Simulation summary

MS1 gives Mg$_{3}$Ir$_{2}$RhGa$_{3}$ (P-62m, no. 189) (remark: doubtful) a DOS near E$_{F}$ (about ±0.2 eV) of 0.369 states/eV per atom. HSE06+D3(BJ) gives a freestanding sheet of Hf$_{2}$TiSe$_{4}$Te$_{2}$ (C2/m, no. 12) (2 monolayers) a DOS near E$_{F}$ (about ±0.2 eV) of 0.139 states/eV per atom.